We ran DFT (LDA) on Cd2ZnS2Se (I-4m2, no. 119) (+1% biaxial strain in the (001) plane) and found that its lowest optical phonon at the zone centre (negative if imaginary) is 40.24 cm⁻¹.